Simulation summary

| Formula | Symmetry | System | Functional | Remark | Result |
|---|---|---|---|---|---|
| trigonal Zr3NbGa2C2 | P3m1, No. 156 | on the lattice of Zr3NbAl2C2 | PBEsol | - | resistivity from phonons at 300 K (in the basal plane) 37.64 μΩ cm; resistivity from phonons at 300 K (along c) 72.80 μΩ cm; electron-phonon coupling constant λ 0.384; electrons' mean free path at 300 K 6.563 nm |
| tetragonal TiTaWAg | P4mm, No. 99 | - | r²SCAN | - | resistivity from phonons at 300 K (in the basal plane) 40.72 μΩ cm; resistivity from phonons at 300 K (along c) 28.98 μΩ cm; electron-phonon coupling constant λ 0.642; electrons' mean free path at 300 K 2.981 nm |
| hexagonal Zr4InN2S | P-6m2, No. 187 | - | r²SCAN | - | resistivity from phonons at 300 K (in the basal plane) 25.59 μΩ cm; resistivity from phonons at 300 K (along c) 83.06 μΩ cm; electron-phonon coupling constant λ 0.448; electrons' mean free path at 300 K 5.770 nm |
| Ta4CuGa | I422 | - | r²SCAN | - | resistivity from phonons at 300 K (in the basal plane) 80.02 μΩ cm; resistivity from phonons at 300 K (along c) 42.02 μΩ cm; electron-phonon coupling constant λ 0.458; electrons' mean free path at 300 K 3.510 nm |
| tetragonal YAu2Sn | I4/mmm, No. 139 | - | r²SCAN | - | resistivity from phonons at 300 K (in the basal plane) 21.00 μΩ cm; resistivity from phonons at 300 K (along c) 21.00 μΩ cm; electron-phonon coupling constant λ 0.756; electrons' mean free path at 300 K 5.830 nm |
| tetragonal ZrVW | P4/nmm, No. 129 | on the lattice of TiVW | r²SCAN | - | resistivity from phonons at 300 K (in the basal plane) 29.34 μΩ cm; resistivity from phonons at 300 K (along c) 60.30 μΩ cm; electron-phonon coupling constant λ 1.179; electrons' mean free path at 300 K 2.369 nm |
| tetragonal SrNi2Ge2 | I4/mmm, No. 139 | - | PBEsol | - | resistivity from phonons at 300 K (in the basal plane) 30.26 μΩ cm; resistivity from phonons at 300 K (along c) 27.18 μΩ cm; electron-phonon coupling constant λ 0.625; electrons' mean free path at 300 K 3.999 nm |
| rhombohedral ScZrPSe | R3m, No. 160 | - | PBEsol | doubtful | resistivity from phonons at 300 K (in the basal plane) 32.55 μΩ cm; resistivity from phonons at 300 K (along c) 76.21 μΩ cm; electron-phonon coupling constant λ 0.150; electrons' mean free path at 300 K 11.12 nm |
| HfCoP | P-62m | - | r²SCAN | doubtful | resistivity from phonons at 300 K (in the basal plane) 162.8 μΩ cm; resistivity from phonons at 300 K (along c) 159.7 μΩ cm; electron-phonon coupling constant λ 0.433; electrons' mean free path at 300 K 2.092 nm |
| trigonal Zn2Al7 | P-31m, No. 162 | - | r²SCAN | doubtful | resistivity from phonons at 300 K (in the basal plane) 3.613 μΩ cm; electron-phonon coupling constant λ 0.446 |
| Hf2CCd | R3m | - | r²SCAN | - | resistivity from phonons at 300 K (in the basal plane) 21.23 μΩ cm; resistivity from phonons at 300 K (along c) 93.12 μΩ cm; electron-phonon coupling constant λ 0.395; electrons' mean free path at 300 K 5.901 nm |
| tetragonal Ti2Mo2Ru | I4/mmm, No. 139 | - | r²SCAN | - | resistivity from phonons at 300 K (in the basal plane) 5.355 μΩ cm; resistivity from phonons at 300 K (along c) 18.80 μΩ cm; electron-phonon coupling constant λ 0.197; electrons' mean free path at 300 K 16.32 nm |
| rhombohedral SrAgCuZn | R3m, No. 160 | - | r²SCAN | - | resistivity from phonons at 300 K (in the basal plane) 8.817 μΩ cm; resistivity from phonons at 300 K (along c) 39.74 μΩ cm; electron-phonon coupling constant λ 0.419; electrons' mean free path at 300 K 10.62 nm |
| tetragonal IrPtSn4 | P4/mmm, No. 123 | - | r²SCAN | - | resistivity from phonons at 300 K (in the basal plane) 9.613 μΩ cm; resistivity from phonons at 300 K (along c) 11.30 μΩ cm; electron-phonon coupling constant λ 0.239; electrons' mean free path at 300 K 20.38 nm |
| tetragonal MoCu3Zn2 | P4/mmm, No. 123 | - | r²SCAN | doubtful | resistivity from phonons at 300 K (in the basal plane) 9.283 μΩ cm; resistivity from phonons at 300 K (along c) 17.87 μΩ cm; electron-phonon coupling constant λ 0.508; electrons' mean free path at 300 K 9.652 nm |
| tetragonal WNi2Au | P4/mmm, No. 123 | on the lattice of WNi2Cu | r²SCAN | - | resistivity from phonons at 300 K (in the basal plane) 7.477 μΩ cm; resistivity from phonons at 300 K (along c) 8.571 μΩ cm; electron-phonon coupling constant λ 0.272; electrons' mean free path at 300 K 12.84 nm |
| hexagonal Sc3ZnN | P6_3/m, No. 176 | - | PBEsol | doubtful | resistivity from phonons at 300 K (in the basal plane) 82.75 μΩ cm; resistivity from phonons at 300 K (along c) 97.84 μΩ cm; electron-phonon coupling constant λ 0.267; electrons' mean free path at 300 K 5.633 nm |
| tetragonal Ti3Mo2Ni | P4/mmm, No. 123 | on the lattice of Ti3Mo2Al | r²SCAN | - | resistivity from phonons at 300 K (in the basal plane) 40.40 μΩ cm; resistivity from phonons at 300 K (along c) 81.11 μΩ cm; electron-phonon coupling constant λ 1.071; electrons' mean free path at 300 K 1.920 nm |
| CaRuIrSi2 | I-4m2 | - | r²SCAN | - | resistivity from phonons at 300 K (in the basal plane) 29.07 μΩ cm; resistivity from phonons at 300 K (along c) 19.37 μΩ cm; electron-phonon coupling constant λ 0.347; electrons' mean free path at 300 K 6.759 nm |
| trigonal Li5Ga4 | P-3m1, No. 164 | - | PBEsol | - | resistivity from phonons at 300 K (in the basal plane) 12.12 μΩ cm; resistivity from phonons at 300 K (along c) 11.64 μΩ cm; electron-phonon coupling constant λ 0.265; electrons' mean free path at 300 K 17.66 nm |
| tetragonal Y2SiTe | I4_1/amd, No. 141 | - | r²SCAN | doubtful | resistivity from phonons at 300 K (in the basal plane) 50.16 μΩ cm; resistivity from phonons at 300 K (along c) 39.22 μΩ cm; electron-phonon coupling constant λ 0.106; electrons' mean free path at 300 K 20.43 nm |
| tetragonal Rh2NiZn4 | I4/mmm, No. 139 | - | r²SCAN | - | resistivity from phonons at 300 K (in the basal plane) 5.524 μΩ cm; resistivity from phonons at 300 K (along c) 9.217 μΩ cm; electron-phonon coupling constant λ 0.104; electrons' mean free path at 300 K 36.34 nm |
| tetragonal Cu5ZnSe | P4/mmm, No. 123 | - | r²SCAN | - | resistivity from phonons at 300 K (in the basal plane) 15.28 μΩ cm; resistivity from phonons at 300 K (along c) 10.49 μΩ cm; electron-phonon coupling constant λ 0.379; electrons' mean free path at 300 K 10.33 nm |
| Rh2Ga2Ge | P-3m1 | - | r²SCAN | - | resistivity from phonons at 300 K (in the basal plane) 29.25 μΩ cm; resistivity from phonons at 300 K (along c) 47.95 μΩ cm; electron-phonon coupling constant λ 0.954; electrons' mean free path at 300 K 3.223 nm |